DFT results

1. NiCu2Al3 (P2/m): r2SCAN density of states within about 0.4 eV of the Fermi level 0.192 states/eV per atom